{"formula": "Ge(111), with one H on each top Ge atom", "case": "band of the antisymmetric Hf-N stretch of N bonded to two C and Hf (mixed with the rock of CH3 bonded to N; symmetric N-C stretch of CH3 bonded to N; 2 modes per cell) at the reacting site after the step Ge-H* + Hf(NMe2)4 → Ge-Hf(NMe2)3* + HNMe2, 1.2 nm² cell", "xc": "rev-vdW-DF2", "remark": "the product may have lower forms", "mean length of the stretching bonds [Å]": 2.018}
{"formula": "formation of Re(SiH₂Cl)Cl₄ from ReCl₅ and SiH₂ via gas-phase insertion", "xc": "ωB97M-V//ωB97X-D3(BJ)", "remark": "this method missed its lab check on transition metals' reaction enthalpies; strong spin-orbit coupling is left out; the bond is only partly broken in the product", "reaction enthalpy at 298 K [kJ/mol]": -285.2, "Gibbs energy of reaction at 100 °C and 1 bar [kJ/mol]": -228.6, "Gibbs energy of reaction at 200 °C and 1 bar [kJ/mol]": -213.1, "Gibbs energy of reaction at 300 °C and 1 bar [kJ/mol]": -197.6, "Gibbs energy of reaction at 400 °C and 1 bar [kJ/mol]": -182.2}
{"formula": "amorphous InZnO_x (In/Zn = 1/2)", "case": "In atom (with a share of the trapped electrons; neighbours O at 2.16, 2.18, 2.27 and 2.38 Å; nearest metal Zn at 2.67 Å; 1.72 Å from the defect) at an O vacancy with one H 2.6 Å away (charge -1; as H on metal; the missing O was bonded to 2 In and 1 Zn; the metals nearest to the vacant site are Zn at 1.7 Å, In at 1.7 Å, In at 1.9 Å, In at 3.2 Å and Zn at 3.7 Å)", "xc": "HSE06 ΔSCF on r²SCAN geometries", "remark": "not checked against measurements; a learned potential made the glass; metals trap two of the electrons, and in HSE06 such forms are almost never as stable as charge +1; without the cell's charged background, about 0.2 eV higher per unit of positive charge", "core-level In 3d binding-energy shift (relative to its element's mean in the defect-free film) [eV]": -0.03}
{"formula": "Si-doped cubic BN (F-43m) with 1.56% of the N sites substituted (1.3×10²¹ cm⁻³)", "case": "ordered doping, neutral 3m-symmetry centers, lattice parameters constrained to undoped r2SCAN values, excluding spin-orbit coupling", "xc": "LAK on r²SCAN geometries", "remark": "not checked against measurements; another form is close in energy, and other methods may prefer it", "share of the conduction band edge on Si [%]": 2.1, "spin splitting of the conduction band edge (minority minus majority) [eV]": 0.026}
{"formula": "PbSnSeTe monolayer of the SnS structure type whose top side carries Sn and Se and whose bottom side carries Pb and Te", "case": "with the ferroelectric distortion removed, ferroelectric-phase lattice kept", "xc": "r2SCAN", "remark": "not checked against measurements", "energy relative to the polar form [meV per 4-atom cell]": 157.81}
{"formula": "gaseous Co(C2H4)2", "case": "name: bis(ethylene)cobalt", "xc": "G0W0@ωB97X-D3(BJ)//ωB97X-D3(BJ)", "remark": "not checked against measurements; spin-contaminated", "binding energy of occupied level 13 (counted from the highest, with levels of like energy grouped) [eV]": 12.8, "binding energy of occupied level 14 (counted from the highest, with levels of like energy grouped) [eV]": 14.4, "binding energy of occupied level 15 (counted from the highest, with levels of like energy grouped) [eV]": 14.7, "binding energy of occupied level 16 (counted from the highest, with levels of like energy grouped) [eV]": 15.8, "binding energy of occupied level 17 (counted from the highest, with levels of like energy grouped) [eV]": 19.2, "binding energy of occupied level 18 (counted from the highest, with levels of like energy grouped) [eV]": 19.4}
{"formula": "product complex for the gas-phase ligand-exchange reaction MoF₅ + TiCl₄ → MoClF₄ + TiCl₃F", "case": "doublet state", "xc": "r²SCAN-D4//ωB97X-D3(BJ)", "remark": "not checked against measurements", "enthalpy at 298 K relative to the separated reactants [kJ/mol]": -59.0}
{"formula": "4H-carborundum", "case": "interstitial hydrogen atom complexed with a scandium-for-silicon substitution, 4H polytype, charge -2, on the Si site with 4 C at 1.88 to 1.89 Å, atom: Sc with 1 H at 1.84 Å and 4 C at 2.12 to 2.16 Å, part of the defect", "xc": "r2SCAN", "Bader charge of Sc (ground state) [e]": 1.70}
{"formula": "Os", "sg": "P63/mmc", "case": "cleavage on the (0001) plane, cut between atomic planes 2.16 Å apart", "xc": "r²SCAN+rVV10 on r²SCAN geometries", "remark": "not checked against measurements", "relaxed work of separation (both faces together, in the 1×1 cell) [J/m²]": 7.31, "rigid work of separation (both faces together, unrelaxed) [J/m²]": 7.55, "peak traction (in rigid separation, estimated at r2SCAN's peak opening) [GPa]": 51.5}
{"formula": "amorphous Ga-Zn oxide (Ga:Zn = 1:5)", "case": "O atom (bonded to 2 Ga and 2 Zn; to 2 Ga and 1 Zn without the defect; 2.35 Å from the defect) at an O vacancy (charge 0; the missing O was bonded to 1 Ga and 3 Zn; nearest metals Zn at 1.6 Å, Ga at 1.6 Å, Zn at 2.4 Å, Zn at 2.4 Å and Ga at 3.2 Å)", "xc": "r2SCAN", "remark": "not checked against measurements; a learned potential made the glass; with the core hole its sign may differ", "initial-state O 1s binding-energy shift (relative to its element's mean in the defect-free film) [eV]": -0.02, "initial-state O 1s binding-energy shift (relative to the same atom without the defect) [eV]": 0.07}
{"formula": "cubic BN (F-43m) with C on 3.12% of the N sites (2.7×10²¹ cm⁻³)", "case": "periodic array of neutral dopants, at the undoped r2SCAN lattice, site symmetry -43m, no spin-orbit coupling", "xc": "r2SCAN", "remark": "not checked against measurements; another form is close in energy, and other methods may prefer it", "number of free holes per dopant": 1}
{"formula": "V_O with 2 added H near the a-ZrO₂/a-Al₂O₃ interface", "case": "distance from interface 1 into the amorphous Al₂O₃: 0.1 Å", "xc": "HSE06", "remark": "one site in one model; shallow levels aren't counted; the passivant doesn't stay bonded at the defect; includes a wider rearrangement of the stack", "stable charge with the Fermi level at the VBM of amorphous ZrO2 [e]": 4, "stable charge with the Fermi level at the CBM of amorphous ZrO2 [e]": -1}